{"formula": "amorphous SiO2 surface model (OH coverage = 4.1 nm⁻²)", "case": "band of the Si-O stretch of O bonded to Hf and Si (one mode per cell) at the reacting site after the step O-H* + O-Hf(OMe)3* → (O)2Hf(OMe)2* + MeOH (earlier: Hf(OMe)4 monomer binds at O-H and loses OMe as MeOH), supercell cross-section 1.5 nm²", "xc": "rev-vdW-DF2", "remark": "such values missed their lab check in r2SCAN+rVV10; one small patch, and a learned potential made the glass; the product may have lower forms", "band position (harmonic approximation) [cm-1]": 1001}